Computed values

* yavapaiite-type BaMoP2O8: r2SCAN+U effective hole mass parallel to b 6.6 mₑ, hole mass 10° off the bc-plane normal 6.6 mₑ, effective mass of holes at 10° to the c-axis 23 mₑ